Simulation summary

Calculations on an As-for-Si substitution (site 2 of 2) in orthorhombic TaTi$_{3}$Si$_{4}$ (Pmmm) (12.5% As) with GGA-PBE yield a density of states within about 0.4 eV of the Fermi level of 0.577 states/eV per atom.

With PBE+D3, we obtain for a neutral C vacancy (next to 2 C and 2 Si) in tetragonal C$_{3}$Si (P$\bar{4}$m2) (under +1% of biaxial strain in the (001) plane, 32-atom cell, Si-rich) (remark: doubtful: it includes the strain energy of another functional's geometry) a formation energy of 1.9 eV.

With GGA-PBEsol, we obtain for orthorhombic SrCaVTaO$_{6}$ (Pmmm) (remark: doubtful: it includes the strain energy of another functional's geometry) an energy of mixing from Sr2VTaO6 and Ca2VTaO6 in the P4/mmm structure of 1.054 meV/atom.

With GGA-PBE, we obtain for a neutral Ge vacancy (next to 6 Pd and 3 Ti) in trigonal TiPdGe (P31m) (27-atom cell, from the pure elements) (remark: doubtful: it includes the strain energy of another functional's geometry) a formation energy of 0.5 eV.